First-principles data

intermetallic Sc2PtSn (space group P4/mmm, tetragonal) was studied in GGA-PBEsol, where its bulk modulus K equals 97 GPa.
BaTa2O6 (barium tantalum oxide) (space group C2/m, monoclinic) was studied in MACE-MPA-0 (machine-learned potential), where its bulk modulus K equals 86 GPa.